body-centered tetragonal In by sX-LDA (remark: doubtful: the k-mesh, or the interpolation on it, may be too coarse) → density of states within about 0.2 eV of the Fermi level 0.406 states/eV per atom